Computed values

Task: estimate the RPBE//rev-vdW-DF2 result for atomic nitrogen overlayer on the rhodium (100) surface (1.16 nm² cell) (remark: the surface itself rearranges; at best metastable in rev-vdW-DF2; may be far too high, as forms that rebuild the surface were set aside).
Answer: mean formation energy per adsorbate (15.5 per nm², against N2(g)) 0.94 eV

Task: estimate the r²SCAN+rVV10//rev-vdW-DF2 result for surface-bound NH2 on the mixed Si/Ti-terminated (0001) plane of Ti5Si3 (1.44 nm² cell) (remark: not checked against measurements; run without spin, with rev-vdW-DF2's change with spin added; the program warned about an electronic state).
Answer: mean formation energy per adsorbate (0.7 per nm², against NH3(g) and H2(g)) -1.66 eV, mean formation energy per adsorbate (2.8 per nm², against NH3(g) and H2(g)) -1.41 eV, mean formation energy per adsorbate (4.2 per nm², against NH3(g) and H2(g)) -1.14 eV, mean formation energy per adsorbate (6.9 per nm², against NH3(g) and H2(g)) -0.84 eV, mean formation energy per adsorbate (8.3 per nm², against NH3(g) and H2(g)) -0.72 eV and mean formation energy per adsorbate (9.7 per nm², against NH3(g) and H2(g)) -0.60 eV

Task: estimate the rev-vdW-DF2 result for η2-CuAl(001) (Al/Cu-terminated, axes b < c < a) with an adlayer of H atoms (1.23 nm² cell) (remark: not checked against measurements; the surface itself rearranges; at best metastable in rev-vdW-DF2; may be far too high, as forms that rebuild the surface were set aside).
Answer: mean formation energy per adsorbate (23.5 per nm², against H2(g)) 0.11 eV

Task: estimate the optB88-vdW//rev-vdW-DF2 result for an adlayer of atomic H on Al-terminated D023-ZrAl3(110) (1.47 nm² cell) (remark: not checked against measurements; lies above a mixture of thinner and denser layers in rev-vdW-DF2).
Answer: mean formation energy per adsorbate (10.2 per nm², against H2(g)) -0.14 eV, mean formation energy per adsorbate (14.3 per nm², against H2(g)) -0.09 eV and mean formation energy per adsorbate (16.3 per nm², against H2(g)) -0.08 eV

Task: estimate the r²SCAN+rVV10//rev-vdW-DF2 result for layer of Ni adatoms on the Al-terminated (10-11) surface of Ni2Al3 (1.21 nm² cell) (remark: not checked against measurements; at best metastable in rev-vdW-DF2; may include the slab's own magnetism).
Answer: mean formation energy per adsorbate (24.0 per nm², against Ni(s)) 0.11 eV

Task: estimate the rev-vdW-DF2 result for atomic boron overlayer on the iridium (100) surface (1.19 nm² cell) (remark: the surface itself rearranges; lies above a mixture of thinner and denser layers in rev-vdW-DF2).
Answer: mean formation energy per adsorbate (13.4 per nm², against BH3(g) and H2(g)) -1.83 eV

Q: What does r²SCAN+rVV10//rev-vdW-DF2 give for an adlayer of Me-amd on Al/Cu-terminated θ-CuAl2(101) (1.88 nm² cell, Me-amd: N,N'-dimethylacetamidinate) (remark: not checked against measurements; the surface itself rearranges)?
A: The mean formation energy per adsorbate (1.6 per nm², against CH4(g), NH3(g) and H2(g)) is 3.42 eV, the mean formation energy per adsorbate (3.7 per nm², against CH4(g), NH3(g) and H2(g)) is 3.67 eV and the mean formation energy per adsorbate (4.3 per nm², against CH4(g), NH3(g) and H2(g)) is 3.85 eV.